r2SCAN meta-GGA predicts that cubic Au-Rh-Cu-Zn compound AuRhCuZn [F4̄3m] has a mass density of 12.88 g/cm³, an avg. NN distance r_NN of 2.619 Å, a lattice parameter a of 6.047 Å and a mean distance d_avg of the 8 nearest atoms from the Rh site of 2.619 Å.
rVV10 gives TaPt2Se4Te2 [C2/m] a mass density of 8.357 g/cm³, an avg. NN distance r_NN of 2.650 Å, a lattice parameter a of 6.699 Å, a b lattice parameter of 11.37 Å, a cell length c of 5.987 Å and a β (conventional cell) of 95.25 degrees.
HSE06 hybrid DFT predicts that orthorhombic tin mercury cadmium sulfide (SnHg₂Cd₂S₅) [Imm2] has a mass density of 5.516 g/cm³, an avg. NN distance r_NN of 2.585 Å, a lattice parameter a of 4.227 Å, a b lattice parameter of 4.227 Å, a cell length c of 30.50 Å and a mean distance d_avg of the 4 nearest atoms from the Sn site of 2.790 Å.
r2SCAN meta-GGA gives monoclinic cesium sodium gold bromide (CsNa₂Au₃Br₆) [C2/m] a mass density of 4.473 g/cm³, an avg. NN distance r_NN of 2.595 Å, a lattice parameter a of 8.359 Å, a b lattice parameter of 14.12 Å and a mean distance d_avg of the 6 nearest atoms from the Na site of 2.971 Å.
r2SCAN meta-GGA gives AlInSSe2 [Cc] a mass density of 4.098 g/cm³, an avg. NN distance r_NN of 2.328 Å, a lattice parameter a of 12.03 Å, a b lattice parameter of 6.893 Å, a cell length c of 7.576 Å and a β (conventional cell) of 121.1 degrees.
DFT (PBEsol) gives GaB2Sb3 [P3m1] a mass density of 5.989 g/cm³, an avg. NN distance r_NN of 2.328 Å, a lattice parameter a of 3.876 Å, a cell length c of 9.733 Å and a mean distance d_avg of the 4 nearest atoms from the B site of 2.329 Å.
r2SCAN meta-GGA gives InGa2Sb3 [Pmm2] a mass density of 5.554 g/cm³, an avg. NN distance r_NN of 2.688 Å, a lattice parameter a of 4.434 Å, a b lattice parameter of 13.32 Å, a cell length c of 6.270 Å and a mean distance d_avg of the 4 nearest atoms from the Sb site of 2.718 Å.
HSE06 hybrid DFT gives trigonal sodium indium sulfide (NaInS₂) [P3m1] a mass density of 3.617 g/cm³, an avg. NN distance r_NN of 2.647 Å, a lattice parameter a of 3.859 Å, a cell length c of 7.190 Å and a mean distance d_avg of the 4 nearest atoms from the Na site of 2.746 Å.
r2SCAN meta-GGA predicts that rhombohedral vanadium molybdenum phosphide (V₂MoP₃) [R32] has a mass density of 5.881 g/cm³, an avg. NN distance r_NN of 2.397 Å, a lattice parameter a of 5.490 Å, a cell length c of 9.435 Å, a Mo–neighbour distance averaged over the 6 closest atoms of 2.429 Å and a V–neighbour distance averaged over the 6 closest atoms of 2.405 Å.
r2SCAN meta-GGA predicts that tetragonal Hf-Ru-Ga compound HfRu₂Ga [P4/mmm] has a mass density of 12.39 g/cm³, an avg. NN distance r_NN of 2.697 Å, a lattice parameter a of 4.342 Å, a cell length c of 3.202 Å and a mean distance d_avg of the 8 nearest atoms from the Ga site of 2.697 Å.
r2SCAN meta-GGA predicts that tetragonal Mo-Pt-Zn compound MoPt₃Zn₂ [P4/mmm] has a mass density of 15.48 g/cm³, an avg. NN distance r_NN of 2.702 Å, a lattice parameter a of 2.782 Å, a cell length c of 11.25 Å and a mean distance d_avg of the 12 nearest atoms from the Mo site of 2.770 Å.
r2SCAN meta-GGA predicts that cubic Si₃Sb₄ [Fd3̄m] has a mass density of 5.178 g/cm³, an avg. NN distance r_NN of 2.651 Å, a lattice parameter a of 11.36 Å and a mean distance d_avg of the 4 nearest atoms from the Sb site of 2.719 Å.
r2SCAN meta-GGA predicts that orthorhombic Sn₃PbSe₂Te₂ [Fmm2] has a mass density of 6.463 g/cm³, an avg. NN distance r_NN of 2.959 Å, a lattice parameter a of 8.767 Å, a b lattice parameter of 12.48 Å, a cell length c of 9.172 Å and a Pb–neighbour distance averaged over the 6 closest atoms of 3.173 Å.
r2SCAN meta-GGA gives Mg2Pt3As [R-3m] a mass density of 11.71 g/cm³, an avg. NN distance r_NN of 2.631 Å, a lattice parameter a of 5.459 Å, a cell length c of 11.68 Å and a mean distance d_avg of the 12 nearest atoms from the Pt site of 2.843 Å.
r2SCAN meta-GGA predicts that TiMnCoSn [F-43m] (+1.5% biaxial strain in the (001) plane) has a mass density of 8.357 g/cm³, an avg. NN distance r_NN of 2.626 Å, a shortest Mn nearest-neighbour distance of 2.626 Å, a distance from manganese to the furthest atom in its first coordination sphere of 2.626 Å and a strain component in the direction normal to (001) of -0.987 %.
DFT (PBEsol) predicts that trigonal mercury lead selenide (HgPbSe) [P3m1] has a mass density of 9.527 g/cm³, an avg. NN distance r_NN of 2.963 Å, a cell length c of 5.301 Å and a mean distance d_avg of the 6 nearest atoms from the Pb site of 3.049 Å.
HSE06 hybrid DFT gives monoclinic Cd₃PClI₂ [Pm] a mass density of 4.480 g/cm³, an avg. NN distance r_NN of 2.627 Å, a lattice parameter a of 7.366 Å, a b lattice parameter of 4.426 Å, a cell length c of 7.476 Å and a β (conventional cell) of 90.54 degrees.
r2SCAN meta-GGA predicts that orthorhombic In₃Ga₂AsBi₄ [Imm2] has a mass density of 6.851 g/cm³, an avg. NN distance r_NN of 2.769 Å, a lattice parameter a of 4.567 Å, a b lattice parameter of 4.571 Å, a cell length c of 32.39 Å and a mean distance d_avg of the 4 nearest atoms from the Bi site of 2.826 Å.
r2SCAN meta-GGA predicts that rhombohedral indium gallium aluminum arsenide (InGa₄Al₃As₈) [R3m] has a mass density of 4.746 g/cm³, an avg. NN distance r_NN of 2.462 Å, a lattice parameter a of 4.048 Å, a cell length c of 79.42 Å and a mean distance d_avg of the 4 nearest atoms from the As site of 2.481 Å.
In experiments on unstrained Ag3Sn (Pmmn), the density is 9.83 g/cm³ (aged filings). r2SCAN meta-GGA gives ε-Ag3Sn [Pmmn] (-1.5% uniaxial strain along [010]) a mass density of 9.798 g/cm³, an avg. NN distance r_NN of 2.951 Å, a shortest Ag nearest-neighbour distance of 2.946 Å, a distance from silver to the furthest atom in its first coordination sphere of 3.057 Å and a mean transverse strain ε_trans of 0.528 %.
r2SCAN meta-GGA predicts that orthorhombic V-Mo-W compound V₆MoW₃ [Amm2] has a mass density of 11.16 g/cm³, an avg. NN distance r_NN of 2.632 Å, a lattice parameter a of 4.323 Å, a b lattice parameter of 4.334 Å, a cell length c of 15.13 Å and a W–neighbour distance averaged over the 8 closest atoms of 2.644 Å.
r2SCAN meta-GGA gives TiNi2As2 [P-3m1] a mass density of 7.007 g/cm³, an avg. NN distance r_NN of 2.358 Å, a lattice parameter a of 3.863 Å, a cell length c of 5.779 Å and a mean distance d_avg of the 12 nearest atoms from the Ti site of 2.814 Å.
r2SCAN meta-GGA gives cubic Ti-Rh compound TiRh₇ [Fm3̄m] a mass density of 11.55 g/cm³, an avg. NN distance r_NN of 2.693 Å, a lattice parameter a of 7.617 Å and a mean distance d_avg of the 12 nearest atoms from the Rh site of 2.693 Å.
r2SCAN meta-GGA predicts that TaNbPt2Pd8 [C2/m] has a mass density of 13.73 g/cm³, an avg. NN distance r_NN of 2.734 Å, a lattice parameter a of 7.870 Å, a b lattice parameter of 7.950 Å, a cell length c of 6.179 Å and a β (conventional cell) of 108.6 degrees.
DFT (PBEsol) predicts that trigonal yttrium lithium selenide (YLiSe₂) [P3̄m1] has a mass density of 4.694 g/cm³, an avg. NN distance r_NN of 2.813 Å, a lattice parameter a of 3.956 Å, a cell length c of 6.625 Å and a mean distance d_avg of the 6 nearest atoms from the Li site of 2.806 Å.
r2SCAN meta-GGA gives cubic Sc-Ru-Al compound Sc₂RuAl [Fm3̄m] a mass density of 5.097 g/cm³, an avg. NN distance r_NN of 2.846 Å, a lattice parameter a of 6.573 Å and a mean distance d_avg of the 8 nearest atoms from the Al site of 2.846 Å.
r2SCAN meta-GGA predicts that tetragonal Fe₂Co₄AlGaC₂ [I4/mmm] has a mass density of 7.362 g/cm³, an avg. NN distance r_NN of 2.029 Å, a lattice parameter a of 5.318 Å, a cell length c of 7.466 Å, an Al–neighbour distance averaged over the 12 closest atoms of 2.653 Å and a Ga–neighbour distance averaged over the 12 closest atoms of 2.653 Å.
r2SCAN meta-GGA predicts that LiInO2 [R3m] has a mass density of 5.553 g/cm³, an avg. NN distance r_NN of 2.193 Å, a lattice parameter a of 3.157 Å, a cell length c of 15.98 Å and a mean distance d_avg of the 6 nearest atoms from the Li site of 2.331 Å.
In experiments on unstrained AlN (P63mc), the density is 3.24 g/cm³. r2SCAN meta-GGA predicts that B1 aluminium nitride (under biaxial strain of -0.5% in the (001) plane) has a mass density of 4.174 g/cm³, an avg. NN distance r_NN of 2.007 Å, a shortest N nearest-neighbour distance of 2.007 Å, a distance from nitrogen to the furthest atom in its first coordination sphere of 2.025 Å and a strain component in the direction normal to (001) of 0.383 %.
r2SCAN meta-GGA predicts that HfZrMoRh [F-43m] has a mass density of 11.03 g/cm³, an avg. NN distance r_NN of 2.840 Å, a lattice parameter a of 6.559 Å and a mean distance d_avg of the 8 nearest atoms from the Rh site of 2.840 Å.
r2SCAN meta-GGA gives Sc2In3YN6 [C2/m] a mass density of 6.698 g/cm³, an avg. NN distance r_NN of 2.267 Å, a lattice parameter a of 10.72 Å, a b lattice parameter of 3.313 Å, a cell length c of 9.295 Å and a β (conventional cell) of 114.2 degrees.
r2SCAN meta-GGA gives rhombohedral gallium nitride (Ga₂N) [R3̄m] a mass density of 6.824 g/cm³, an avg. NN distance r_NN of 2.156 Å, a lattice parameter a of 3.067 Å, a cell length c of 27.50 Å and a mean distance d_avg of the 3 nearest atoms from the Ga site of 2.156 Å.